{"compound": "gas-phase reaction TeH(NEtMe) → TeH2 + MeN=CHMe", "method": "ωB97M(2)//PBE0-D3(BJ)", "remark": "not checked against measurements", "enthalpy of reaction at 298 K [kJ/mol]": 24.3}
{"compound": "metathesis reaction ScBr3(g) + SiH3N(CH3)2(g) → Sc(N(CH3)2)Br2(g) + SiH3Br(g)", "method": "CCSD(T)//ωB97X-D3(BJ)", "remark": "not checked against measurements", "ΔH_rxn at 298 K [kJ/mol]": 40.7}
{"compound": "gas-phase reaction SeH(CF3) → Se + CHF3", "method": "CCSD(T)//PBE0-D3(BJ)", "remark": "not checked against measurements", "enthalpy of reaction at 298 K [kJ/mol]": 131.8}
{"compound": "gas-phase ligand exchange Ir(acac)(CO)2 + Si2H6 → IrH(CO)2 + CH3C(O)CHC(CH3)OSiH2SiH3", "system": "acac: acetylacetonate", "method": "r2SCAN-D4//ωB97X-D3(BJ)", "remark": "not checked against measurements", "ΔH_rxn at 298 K [kJ/mol]": 165.2}